Simulation summary

Formula, Symmetry, System, Theory, Remark, Result
ScAl7N8, Cm, "Mg on Al's site, an ordered alloy, on the 2a site with 4 N neighbours at a mean 1.91 Å, with the pure elements as reservoirs", r2SCAN with HSE06 band edges, not checked against measurements, defect formation energy at mid-gap 1.65 eV; stable charge state q at midgap E_F -1 e
an O vacancy with added F near the interface of Al2O3 on As-terminated In0.5Ga0.5As(001), -, "1.0 Å into the amorphous Al2O3 from interface 1, the upper As-terminated (001) face of In0.5Ga0.5As against Al2O3", HISS, one site in one model; includes a wider rearrangement of the stack; not checked against measurements, "passivation energy ΔE_pass w.r.t. molecular F2 at E_F − E_VBM = E_g/2 in In0.5Ga0.5As (< 0 if exothermic) -4.18 eV; passivation reaction energy (negative if exothermic) from HF, releasing 1/2 H2 (Fermi level at mid-gap of In0.5Ga0.5As) -1.14 eV"